HSE06 predicts that SrNi₂ZnF₈ (Cmmm) has a volume per atom of 13.2 A^3/atom.

HSE06 predicts that Cs₂SrSn₂S₄ (C2/m) has a volume per atom of 32.8 A^3/atom.

rev-vdW-DF2 predicts that MoW₃S₄Se₄ (Pm) has a volume per atom of 19.3 A^3/atom.

HSE06 gives Fr2Se3 (Cmc21) a volume per atom of 42.3 A^3/atom.

PET-OMat-S+D3(BJ) (machine-learned potential) gives LiMgH₃ (R-3) a volume per atom of 9.0 A^3/atom.

PBEsol gives Ga2BAs2Sb (Imm2) a volume per atom of 20.9 A^3/atom.

MACE-MPA-0 (machine-learned potential) predicts that MgRu₂Sn₂ (P4/mbm) has a volume per atom of 18.0 A^3/atom.

MACE-MPA-0 (machine-learned potential) predicts that CaSn₂Ge₂O₉ (C2) has a volume per atom of 14.0 A^3/atom.